Q: What does HSE06 ΔSCF on r2SCAN+rVV10 geometries give for a surface O atom (bonded to H and Si, and to In of the adsorbate; level with the adsorbate-free surface's top heavy atom) beside the adsorbed product of the step O-InMe2* + H2O → O-InMe(OH)* + CH4 (earlier: InMe3 binds at O-H and loses Me as CH4) on α-cristobalite SiO2(101) with 4.9 single silanols per nm² (coverage 0.61 per nm²) (remark: its lab check passed, but had no case like this; the product may have lower forms)?
A: The O 1s core-electron binding energy (CEBE) from the adsorbate-free substrate's vacuum level on a scale anchored to one measured line is 539.50 eV and the XPS chemical shift of O 1s from the substrate component is 1.55 eV.